Calculated properties

We ran r2SCAN meta-GGA on cleavage on the (101) plane of TaAl3 [I4/mmm] (D022 structure, with a stepped cut in a cell of 5.04 × 7.40 Å at 73°) (remark: not checked against measurements; r2SCAN probably overstates the clean faces' magnetism) and found that its ideal work of separation to form two relaxed surfaces in the most favorable configuration found with r2SCAN is 4.10 J m-2.

When an indium substitutional on tantalum (InTa) in TaC [Fm-3m] (chemical-potential range limited by precipitation of the pure elements or by vacancies forming spontaneously, without other compounds as competing phases) is calculated with r2SCAN meta-GGA (remark: not checked against measurements), the heat of solution of bulk indium at the Ta-rich limit is 4.14 eV and the heat of solution of bulk indium at the C-rich limit is 3.51 eV.

We ran GGA-PBEsol on amorphous Ta36Al54C10 (melt-quenched) (remark: a learned potential made the glass) and found that its DOS at the Fermi level is 0.44 states/(eV atom).

When a C atom (bonded to O and Co; C-O 1.14 Å, C-Co 1.78 Å) of intact adsorbed Co(CO)3(NO) on hydroxylated m-HfO<sub>2</sub>(-111) slab with 2.3 singly coordinated and 2.3 bridge-bonded OH groups per nm² of surface (θ = 0.76 nm⁻²) is calculated with PBEsol ΔSCF on r2SCAN+rVV10 geometries (remark: its lab check passed, but had no case like this; a bond of the surface opens; less sure, as electrons probably drifted into a level that the hole pulls down), the C 1s core ionization energy (relative to the vacuum level of the surface with no adsorbate, calibrated using one experimental peak) is 291.88 eV.

When one impact of a neutral 25 eV Ar atom on clean Si<sub>0.5</sub>Ge<sub>0.5</sub>(100)-p(2×2) surface with buckled dimers (incident along the normal, aimed at a point 0.1 Å from the highest Si atom, on a line that passes 0.10 Å from Si 0.9 Å below the top and 1.97 Å from Ge 3.1 Å below the top, slab at 0 K) is calculated with r2SCAN+rVV10 on r2SCAN geometries (remark: not checked against measurements; not converged with the k-mesh; one trajectory, not a mean), the reaction energy for initial slab + free projectile → relaxed slab + outgoing species at rest is 6.11 eV.

When the solute Sb on the (111) surface of Cu [Fm-3m] (unreconstructed vicinal (557) surface, A-type steps, terrace width 12.4 Å, one Sb per 7.6 Å of step length, relative to Sb substituting for a surface Cu atom at the terrace center) is calculated with r2SCAN+rVV10 on rescaled PBEsol geometries (remark: not checked against measurements), the site energy for substitution of a step-edge Cu atom is -0.45 eV, the site energy E<sub>site</sub> of an impurity substituting for an outermost-layer Cu atom at the bottom of the step is 0.51 eV, the site energy as a step-attached adatom (extra Cu atom referenced to the bulk) is -0.27 eV and the E<sub>site</sub> (solute adatom on the terrace, μ_Cu = E<sub>bulk</sub> per atom) is 0.56 eV.

When the dissociation of adsorbed SiF<sub>2</sub>I into adsorbed SiF<sub>2</sub> and adsorbed I on the Si-terminated (021) surface of ZrSi<sub>2</sub> (c < a < b setting) is calculated with rev-vdW-DF2, the TS Si···I distance (bond cleavage) is 3.06 Å, the imaginary frequency of the transition state (magnitude, rigid slab) is 8 1/cm, the net charge on the adsorbate at the saddle point (Bader partitioning) is -0.53 e and the ΔZPE‡ (forward) is -0.03 eV.

We ran ωB97X-D3(BJ) on the gas-phase ligand exchange YCp3 + Al(CH3)3 → Y(CH3)Cp2 + Al(CH3)2Cp and found that its d(Y-C) for the reacting bond of reactant 1 is 2.64 Å, its Y–C Mayer bond order in the first reactant (reacting bond) is 1.49, its q<sub>Hirshfeld</sub>(Y) in the first reactant is 0.56 e, its internuclear distance of the reacting Al–C bond in the second reactant is 1.96 Å, its BO_Mayer(Al–C) of the reacting bond in reactant 2 is 1.05 and its q(Al) (Hirshfeld, second reactant) is 0.59 e.

We ran B3LYP-D4/C-PCM on the second transition state in the aqueous cleavage of the Si-Ge bond of Si(OH)-Ge at a corner of a ten-atom cage cut from silicon and capped with H, as on a (111) face, with Si elsewhere (a cluster model of SiGe) by water (3 further explicit waters, in pure water, direct path with no adduct; at this point: H transfer) and found that its internuclear distance of the scissile Si–Ge bond to the leaving group is 4.747 Å and its abs(ν<sub>imag</sub>) is 891 1/cm.

We ran PBE0-D3(BJ)/SMD//B3LYP-D4 with no outer waters and a literature proton hydration energy on the loss of H⁺ and 2 H<sub>2</sub>O from [Sr(C<sub>2</sub>H<sub>7</sub>O<sub>7</sub>P<sub>2</sub>)(H<sub>2</sub>O)<sub>7</sub>]⁺ in water to give [Sr(C<sub>2</sub>H<sub>6</sub>O<sub>7</sub>P<sub>2</sub>)(H<sub>2</sub>O)<sub>5</sub>] (ligand, in any protonation state: 1-hydroxyethane-1,1-diphosphonate) (remark: the same calculation in ωB97M-V/SMD missed its lab check; the method's mean absolute error on like measurements is 4.1 log units) and found that its acid dissociation constant (pKa) at 25 °C is -3.0.

When an unsupported 6-cation-layer (100) slab cleaved from ferroelectric o-HfO<sub>2</sub> (Pca21) (polar axis c, 1×2 cell, bare, 1 Zr for Hf per 51 Å² cell, dopants in the middle layers) is calculated with PBEsol on r2SCAN+rVV10 geometries (remark: not checked against measurements), the solution energy (taking up monoclinic ZrO2 and giving off monoclinic HfO2) is -0.012 eV per Zr and the doping-induced change in vacuum-level offset (absolute value) is 0.03 eV.

We ran HSE06 hybrid DFT on interstitial hydrogen in amorphous SnO<sub>2</sub> (structure 5, 156 atoms per cell, E<sub>F</sub> = E<sub>C</sub>, μ = ½E(H<sub>2</sub>)) (remark: a learned potential made the glass; not checked against measurements) and found that its ΔE<sub>f</sub> of the most stable configuration among the sites, q = +1 is -1.69 eV, its minimum E<sub>form</sub> over sites (q = -1, non-hydride structures omitted at q = -1) is 0.98 eV and its most-stable-site formation energy (charge -1, OH plus two adjacent trapped electrons) is -0.32 eV.

We ran r2SCAN meta-GGA on an antimony substitutional on yttrium (SbY) in cubic Y<sub>2</sub>O<sub>3</sub> (6-fold O-coordinated Y site, mean distance 2.28 Å, total magnetic moment 0 μB for q = +2 and 1 μB for q = +1) (remark: one charge is never the lowest (negative U); such energies were too low in their lab check) and found that its vertical emission energy for radiative electron capture at charge state +2 is 0.67 eV and its E<sub>opt</sub> (vertical), electron photoionization to the conduction band from charge +1 is 3.38 eV.

When interstitial O near the interface of amorphous Al2O3 on monolayer MoS2 (0.4 Å into the monolayer MoS2 from interface 1, bonded to 1 S at charge 0, bonded to 2 Al + 1 H at charge -2) is calculated with HSE06+D3(BJ) (remark: one site in one model; one charge is only metastable; includes a wider rearrangement of the stack; the defect moves or rebonds away from this site; not converged with the cell's size; its depth differs with its charge; this method missed its lab check), the (0/-2) charge transition level above the a-Al<sub>2</sub>O<sub>3</sub> VBM is 2.87 eV and the depth of the (0/-2) defect level below the conduction band edge of amorphous Al<sub>2</sub>O<sub>3</sub> is 2.57 eV.

We ran binary-encounter-Bethe (BEB) theory on G0W0 levels//ωB97X-D3(BJ) on gaseous W(CO)3(NH3) (name: amminetricarbonyltungsten) (remark: not checked against measurements) and found that its ionization rate constant K<sub>iz</sub> for Maxwellian electrons at T<sub>e</sub> = 2 eV is 1.9e-15 m³/s, its ionization rate constant K<sub>iz</sub> for Maxwellian electrons at T<sub>e</sub> = 3 eV is 9.2e-15 m³/s, its ionization rate constant K<sub>iz</sub> for Maxwellian electrons at T<sub>e</sub> = 5 eV is 4e-14 m³/s and its ionization rate constant K<sub>iz</sub> for Maxwellian electrons at T<sub>e</sub> = 10 eV is 1.6e-13 m³/s.

We ran optB88-vdW//rev-vdW-DF2 on CH<sub>2</sub>(ads) on PF<sub>3</sub>-precovered Ir(111) with a PF<sub>3</sub> areal density of 2.9 × 10^14 cm⁻² (slab cell with a surface area of 1.03 nm²) (remark: the same calculation in rev-vdW-DF2 missed its lab check on clean surfaces; an adsorbed state may be short-lived) and found that its E<sub>form</sub> using CH<sub>4</sub> gas and H<sub>2</sub> gas as references is 0.64 eV and its adsorption energy difference from the bare surface (positive if weaker) is -0.05 eV.